Computed values

1. amorphous Ga-Zn oxide (Ga:Zn = 5:1), O atom (neighbours Ga at 1.80 Å (which has 4 O), Ga at 1.82 Å (4 O), Zn at 1.97 Å (5 O)), defect-free, quenched sample 7, 1 eV broadening, energy scale calibrated to ZnO's measured peak: r2SCAN with half a core hole (remark: such values missed their lab check; a learned potential made the glass) oxygen K-edge XAS onset (0.25 Mb cross-section threshold) 532.60 eV, O K-edge XAS centroid (528–548 eV) 539.62 eV, photon energy of the 1st of 3 absorption maxima at the oxygen K edge 536.3 eV, O K-edge absorption peak energy (2nd of 3 peaks) 539.0 eV, O K-edge XANES peak position (peak 3 of 3) 542.6 eV
2. amorphous InGaZnO4 (cooled at 3 K/ps), O atom (neighbours Ga at 1.95 Å (which has 4 O), Ga at 2.00 Å (4 O), In at 2.07 Å (4 O), Zn at 2.11 Å (5 O); 2.44 Å from the defect) at an O vacancy (charge +2; the missing O was bonded to 2 In, 1 Ga and 1 Zn; nearest metals Zn at 2.0 Å, In at 2.4 Å, Ga at 2.6 Å, In at 2.8 Å and Zn at 3.2 Å), 1 eV broadening, energy scale calibrated to ZnO's measured peak: r2SCAN with a full core hole (remark: such values missed their lab check; a learned potential made the glass) oxygen K-edge XAS onset (0.25 Mb cross-section threshold) 531.98 eV, O K-edge XAS centroid (528–548 eV) 538.66 eV, photon energy of the 1st of 2 absorption maxima at the oxygen K edge 535.3 eV, O K-edge absorption peak energy (2nd of 2 peaks) 543.6 eV
3. amorphous phase of In-Ga-Zn-O with 3:1:2 cation stoichiometry, O atom (of a hydroxyl; neighbours Zn at 1.92 Å (which has 4 O), Zn at 2.03 Å (5 O), Zn at 2.15 Å (4 O); H at 0.973 Å; 0.97 Å from the defect) at interstitial H (charge +1; as a hydroxyl; nearest metals Zn at 2.4 Å, Zn at 2.5 Å, Zn at 2.7 Å, Zn at 2.8 Å and Ga at 3.1 Å), broadening width 1 eV, energies corrected to reproduce the experimental peak in ZnO: r2SCAN with a full core hole (remark: such values missed their lab check; a learned potential made the glass) oxygen K-edge XAS onset (0.25 Mb cross-section threshold) 534.25 eV, O K-edge XAS centroid (528–548 eV) 539.38 eV, photon energy of the 1st of 2 absorption maxima at the oxygen K edge 537.0 eV, O K-edge absorption peak energy (2nd of 2 peaks) 541.0 eV
4. amorphous phase of In-Ga-Zn-O with 2:1:3 cation stoichiometry, O atom (neighbours Zn at 1.90 Å (which has 4 O), In at 2.08 Å (5 O), In at 2.15 Å (6 O), In at 2.28 Å (6 O)), quenched sample no. 3, free of defects, convolved with a 1 eV broadening function, energies calibrated on the observed peak of ZnO: r2SCAN with a full core hole (remark: such values missed their lab check; a learned potential made the glass) oxygen K-edge XAS onset (0.25 Mb cross-section threshold) 531.83 eV, O K-edge XAS centroid (528–548 eV) 538.74 eV, photon energy of the 1st of 5 absorption maxima at the oxygen K edge 533.6 eV, O K-edge absorption peak energy (2nd of 5 peaks) 535.8 eV, O K-edge XANES peak position (peak 3 of 5) 539.3 eV, 4th peak energy in O K-XANES (of 5 peaks) 542.9 eV